At the r2SCAN+rVV10 level, Ga4MnZnSe8 (C2) shows a mean electron effective mass of 0.22 m_e. At the r²SCAN level, SnMg5Li3As3 (R3m) shows a mean electron effective mass of 0.31 m_e.